Simulation summary

1. orthorhombic Sc₂Ga₃ (space group Immm, no. 71), (100) in-plane biaxial strain of +1.5%: OFR2 density of states within about 0.2 eV of the Fermi energy 0.681 states/eV per atom
2. tetragonal VRuCo₂ (space group P4/mmm, no. 123): r²SCAN density of states within about 0.2 eV of the Fermi energy 0.900 states/eV per atom, mean Fermi speed 3.449 10⁵ m/s, VRH shear modulus G 148.1 GPa, Young's modulus (Voigt–Reuss–Hill average) 377.9 GPa, second-order elastic constant C11 396.8 GPa, second-order elastic constant C12 247.9 GPa
3. MnPd2PtNi4 (space group P4/mmm): PBEsol density of states within about 0.2 eV of the Fermi energy 1.484 states/eV per atom, spin polarization near EF -38.76 %, largest single-site spin moment (m_max) 3.478 μ_B, MCA energy (positive for easy-axis anisotropy) -0.163 meV/atom, magnetocrystalline anisotropy energy density (positive for an easy axis) -2.101 MJ/m³, orbital contribution to the magnetic moment of the most magnetic element 0.006 μ_B
4. tetragonal BaMg₂Au₂ (space group I4/mmm, no. 139), uniaxially strained by -0.75% along [001]: LDA density of states within about 0.2 eV of the Fermi energy 0.466 states/eV per atom, strain energy Es 0.200 meV/atom, uniaxial tensile stress (negative in compression) -0.353 GPa
5. orthorhombic WCo₅ (space group Cmmm, no. 65), (001) in-plane biaxial strain of +2.4%: PBEsol density of states within about 0.2 eV of the Fermi energy 1.218 states/eV per atom, spin polarization near EF -32.23 %, largest single-site spin moment (m_max) 1.218 μ_B, average in-plane normal stress (+ tensile, − compressive) 6.658 GPa
6. tetragonal Ir₄CoAl₅ (space group P4/mmm, no. 123): PBEsol density of states within about 0.2 eV of the Fermi energy 0.242 states/eV per atom, spin polarization near EF 2.67 %, largest single-site spin moment (m_max) 0.310 μ_B
7. tetragonal Mg₃AuIn₂ (space group P4/mmm, no. 123): PBEsol density of states within about 0.2 eV of the Fermi energy 0.359 states/eV per atom
8. AgPd2Zn (space group Fm-3m), started as Fm-3m: rMS-RPBEl density of states within about 0.2 eV of the Fermi energy 0.193 states/eV per atom, mean Fermi speed 9.282 10⁵ m/s